r2SCAN gives pyrochlore Lu2V2O7 a magnetic moment of 0.18 Bohr magnetons per atom. In the lab, it shows a saturation moment per atom of 0.169 μB (pyrochlore, 4.2 K). r2SCAN predicts that Ta3In (space group Pm-3n) has a magnetic moment of 0.00 Bohr magnetons per atom. r2SCAN predicts that NbFeCoGa (space group No. 216) has a magnetic moment of 0.00 Bohr magnetons per atom. r²SCAN+rVV10 predicts that CsCe(BO3)(CO3) (space group P-1) has a magnetic moment of 0.00 Bohr magnetons per atom. r2SCAN predicts that Mn2Al9 (space group Amm2) has a magnetic moment of 0.00 Bohr magnetons per atom. r2SCAN gives Cs2Au2Sn (space group P42/mmc) a magnetic moment of 0.00 Bohr magnetons per atom. r²SCAN+rVV10 predicts that RuNF2 (space group No. 9) has a magnetic moment of 0.00 Bohr magnetons per atom. r²SCAN+rVV10 predicts that ZrIrAs (space group Pnma) has a magnetic moment of 0.00 Bohr magnetons per atom. r2SCAN predicts that PaBC (space group No. 63) has a magnetic moment of 0.00 Bohr magnetons per atom. r²SCAN+U gives LiMo2O4 (space group Imma) a magnetic moment of 0.00 Bohr magnetons per atom. r²SCAN+U+rVV10 gives MnBr2 (space group No. 164) a magnetic moment of 0.00 Bohr magnetons per atom. r²SCAN+U predicts that Ca2Cu3O5 (space group No. 65) has a magnetic moment of 0.00 Bohr magnetons per atom. r2SCAN predicts that AlSbSiO6 (space group No. 102) has a magnetic moment of 0.00 Bohr magnetons per atom. r2SCAN gives WMo4TcC6 (space group No. 189) a magnetic moment of 0.00 Bohr magnetons per atom. HSE06 predicts that Y3MoN5 (space group No. 62) has a magnetic moment of 0.00 Bohr magnetons per atom. r²SCAN+rVV10 gives SmPtGeBr7 (space group Cmcm) (remark: 4f moments left out) a magnetic moment of 0.00 Bohr magnetons per atom. r²SCAN+rVV10 gives BiNbSbSe6 (space group P-1) a magnetic moment of 0.00 Bohr magnetons per atom. r²SCAN+rVV10 gives Co2Al2S5 (space group No. 156) a magnetic moment of 0.00 Bohr magnetons per atom. r2SCAN predicts that Ti5Si4 (space group No. 62) has a magnetic moment of 0.00 Bohr magnetons per atom. r2SCAN gives BaZnSbTe4 (space group Pc) a magnetic moment of 0.00 Bohr magnetons per atom. r2SCAN predicts that MgAl2SiO6 (space group No. 166) has a magnetic moment of 0.00 Bohr magnetons per atom. r²SCAN+rVV10 gives CrFe3As3 (space group No. 62) a magnetic moment of 0.00 Bohr magnetons per atom. r2SCAN predicts that Hf3W2Tc4Zn (space group P4/mmm) has a magnetic moment of 0.00 Bohr magnetons per atom. r2SCAN gives Sc4Mg3Ag3 (space group Amm2) a magnetic moment of 0.00 Bohr magnetons per atom. r2SCAN predicts that Hf3Se (space group No. 63) has a magnetic moment of 0.00 Bohr magnetons per atom. r2SCAN gives MnFe2Ir (space group P4/mmm) a magnetic moment of 0.46 Bohr magnetons per atom. r2SCAN gives Sc6ReAs2 (space group No. 189) a magnetic moment of 0.00 Bohr magnetons per atom. r2SCAN gives Na3Si2NH4F20 (space group No. 1) a magnetic moment of 0.00 Bohr magnetons per atom. r2SCAN gives GdY3COCl4 (space group No. 156) a magnetic moment of 0.00 Bohr magnetons per atom. HSE06 predicts that KBi2ScTiOs2O12 (space group No. 1) has a magnetic moment of 0.00 Bohr magnetons per atom. r2SCAN predicts that Mg3MnScN4 (space group No. 119) has a magnetic moment of 0.00 Bohr magnetons per atom. r2SCAN predicts that FePaO4 (space group No. 141) has a magnetic moment of 0.00 Bohr magnetons per atom.